r2SCAN gives an O atom (bonded to 1 Ga and 2 Zn; 2.77 Å from the defect) at an O vacancy holding one H (charge +1; as H on metal; the missing O was bonded to 1 Ga and 3 Zn; nearest metals Zn at 1.8 Å, Zn at 2.0 Å, Zn at 2.3 Å, Ga at 2.9 Å and Zn at 3.4 Å) in a-In–Ga–Zn–O with cation ratio In:Ga:Zn = 2:1:3 (remark: such values missed their lab check; a learned potential made the glass) a ¹⁷O quadrupole coupling constant (C_Q) of 4.10 MHz and an EFG asymmetry parameter η of 0.51. PBEsol predicts that the polar Pca2₁ phase of Hf0.5Zr0.5O2 with 3.12 cat.% Zn and compensating vacancies on 1.56% of O sites ((001) film at -2% biaxial strain, one quasi-random Zr16Hf15ZnO63 cell, uniform polarization reversal through the tetragonal structure) (remark: not checked against measurements) has a switching barrier E_b of 47.2 meV per formula unit, an energy difference between the reversed and initial states at fixed dopant positions of 11.9 meV per formula unit and a spontaneous polarization P_s (half the switched charge along c) of 56.1 μC cm⁻². rev-vdW-DF2 gives an ordered monolayer of the phosphonic acid C6H2F5O3P (R-PO(OH)2 → RPO3H* + ½ H2, R = pentafluorophenyl) on clean Rh(111) (3.22 molecules per nm², 2 per cell) an average number of molecule–surface bonds of 3 per molecule and an average O–Rh bond length (molecule–surface) of 2.27 Å. PBEsol gives the band of the Si-O stretch of OH bonded to Si (mixed with the motion of the slab's own bonds; 3 modes per cell) at the reacting site before the step O-HfBr3* + H2O → O-HfBr2(OH)* + HBr (earlier: HfBr4 binds at O-H and loses Br as HBr) on α-cristobalite SiO2(101) slab bearing 4.9 single silanols (≡Si-OH) per square nanometer of surface (1.6 nm² cell) (remark: not checked against measurements) an IR intensity per cell with the field normal to the surface of 34 km/mol. r2SCAN gives an O atom (bonded to 1 In, 1 Ga and 1 Zn at 1.85 to 2.25 Å) in a-In–Ga–Zn–O with cation ratio In:Ga:Zn = 3:1:1 (defect-free, quenched sample 7) (remark: such values missed their lab check; a learned potential made the glass) a ¹⁷O quadrupole coupling constant (C_Q) of 2.02 MHz and an EFG asymmetry parameter η of 0.35. PBEsol predicts that adsorbed atomic B on the (0001) surface of Ru (P63/mmc) (unreconstructed, with the B step (close-packed, with a triangular microfacet), on the vicinal (01-19) surface with terraces 10.5 Å wide on average, between A and B steps in turn, one B per 8.1 Å of step, with B in the terrace's middle, in an hcp hollow, bonded to 3 Ru of the terrace) (remark: converged only to about 0.04 eV) has a work-function shift Δφ with respect to the clean surface of 0.06 eV. r2SCAN gives an O atom (bonded to 3 In and 1 Ga; 2.92 Å from the defect) at interstitial H (charge +1; as a hydroxyl; nearest metals Ga at 2.4 Å, Zn at 2.5 Å, Ga at 3.2 Å, Ga at 3.3 Å and In at 3.4 Å) in amorphous InGaZnO4 (cooled at 270 K/ps) (remark: such values missed their lab check; a learned potential made the glass) a ¹⁷O quadrupole coupling constant (C_Q) of 2.63 MHz and an EFG asymmetry parameter η of 0.77. rev-vdW-DF2 predicts that the band of the Mo-Cl stretch of Cl bonded to Mo (the lower in wavenumber of 2 such; one mode per cell) at the reacting site after the step O-MoCl4* + H2O → O-MoCl3(OH)* + HCl (earlier: MoCl5 binds at O-H and loses Cl as HCl) on hydroxylated α-Al2O3(0001), with 15.3 bridging OH per nm² (1.4 nm² cell) (remark: such values missed their lab check in r2SCAN+rVV10; the product may have lower forms; less sure, as it couples to atoms that were held) has a harmonic frequency ω of 300 cm⁻¹. RPBE predicts that a single adsorbed cobalt atom on (111)-oriented iridium strained 1.5% in biaxial tension (remark: the same calculation in r2SCAN+rVV10 missed its lab check on metal adatoms) has an adatom adsorption energy, E_ads = E(slab+atom) − E(slab) − E(atom) of -3.557 eV. ωB97M-V/C-PCM//B3LYP-D4 predicts that the aqueous cleavage of the Sn-N bond of Sn(OH)3-NHSn(OH)3 (a cluster model of the oxidised surface of a nitride of Sn) by water (3 further explicit waters, in pure water, hydrolysis) (remark: this method missed its lab check; includes the metal's uptake of water; the metal may hold too few waters; forms with a further bridge, which can be much lower, were left out) has a relative Gibbs energy of the pre-reactive complex (25 °C, separated reactants as zero) of -111.4 kJ mol⁻¹ and a ΔG of the product complex vs. separated reactants (25 °C) of -117.7 kJ mol⁻¹. r2SCAN gives a Ga atom (bonded to 6 O at 1.92 to 2.27 Å) in non-crystalline In-Ga oxide of metal composition In:Ga = 1:5 (defect-free, quenched sample 7) (remark: such values missed their lab check; a learned potential made the glass) a nuclear quadrupole coupling constant C_Q of ⁷¹Ga of 18.2 MHz and an EFG asymmetry parameter η of 0.35. rev-vdW-DF2 gives SiCl4 adsorbed on a silicon-terminated Mo3Si(110) slab precovered with 4.4 chlorine atoms per nm² (1.35 nm² cell) (remark: this method missed its lab check on clean surfaces; it binds differently on the clean surface) a weakening of adsorption relative to the clean surface (positive if weaker) of -0.08 eV. a collision-limit estimate on ωB97M(2)//PBE0-D3(BJ) gives the gas-phase reaction [ZnMe(SH)]2 → 2 ZnMe(SH) (remark: not checked against measurements) a log10 of an upper bound on the high-pressure rate constant in s⁻¹ at 200 °C of 10.7, a log10 of an upper bound on the high-pressure rate constant in s⁻¹ at 300 °C of 12.1 and a log10 of an upper bound on the high-pressure rate constant in s⁻¹ at 400 °C of 13.1. PBE0-D3(BJ)//ωB97X-D3(BJ) predicts that the reactant complex of the gas-phase protolysis W(CH3)4(NH2)2 + NH3 → W(CH3)3(NH2)3 + CH4 (singlet) (remark: not checked against measurements) has an enthalpy relative to the separated reactants at 298 K of -34.3 kJ mol⁻¹. r2SCAN+rVV10 predicts that a Ti dopant on an Al site in cubic ordered AlSb0.75As0.25 (P-43m) (an ordered alloy) has a Bader charge on Ti for defect charge state q = +1 of 1.43 e, a Bader charge on Ti for defect charge state q = 0 of 1.36 e and a Bader charge on Ti for defect charge state q = -1 of 1.19 e. r2SCAN gives Ru at the Σ7 (111) twist grain boundary in fcc Cu (most stable site, one solute atom per 1.16 nm²) a minimum Ru-Cu distance from the solute of 2.55 Å, a Ru solute charge from Bader analysis of -0.24 e, a Hirshfeld magnetic moment of the Ru solute of 0.00 Bohr magnetons and a volume of the Voronoi polyhedron around the Ru solute of 11.9 Å^3.